DFT results

* GdSI (Pmmn): GGA-PBEsol μ_0M (PBEsol) 0.00 T
* Hf-Co compound HfCo3 (R-3m): GGA-PBEsol μ_0M (PBEsol) 0.63 T